DFT results

Cs2ZrBrCl5 in Cm, monoclinic by WC (remark: doubtful: it includes the strain energy of another functional's geometry) → energy of formation -2.02 eV per atom
TlZrS2Cl in P21/m, monoclinic by DFT-r2SCAN → energy of formation -1.57 eV per atom
Ti2IrSi3 in P4/mmm, tetragonal by DFT-PBEsol → energy of formation -0.58 eV per atom
Hf3Zn2Sn in P4/mmm, tetragonal by DFT-PBEsol → energy of formation -0.21 eV per atom
Cs2FCl in R-3m, rhombohedral by SevenNet-0 (machine-learned potential) → energy of formation -2.30 eV per atom
Al2In2P3Sb in Pmm2 by DFT-HSE06 → energy of formation -0.41 eV per atom
Ga2S2Te in Cc, monoclinic by DFT-HSE06 → energy of formation -0.64 eV per atom
CaZnSe2 in R-3m by WC → energy of formation -1.26 eV per atom
IrAgCuAl in F-43m by r²SCAN+rVV10 → energy of formation -0.21 eV per atom
La4Co2Zn2BC in I4/mmm, tetragonal by DFT-r2SCAN → energy of formation -0.18 eV per atom
Ga6P3As2Sb in P3m1 by DFT-r2SCAN → energy of formation -0.40 eV per atom
KYPo2 in P63/mmc, hexagonal by MS2 (remark: doubtful: it includes the strain energy of another functional's geometry) → energy of formation -1.15 eV per atom
BeZnS2 in P-4m2, tetragonal by WC → energy of formation -0.95 eV per atom
CoAl4 in I4/mmm, tetragonal by DFT (LDA) → energy of formation -0.26 eV per atom [experiment: CoAl4 (phase not stated): formation enthalpy = -38.5 kcal/mol (298 K)]
CdZn2STe2 in I-4m2 by vdW-DF-C09 → energy of formation -0.43 eV per atom
In2Ga2PSb3 in R3m, rhombohedral by DFT-HSE06 → energy of formation -0.24 eV per atom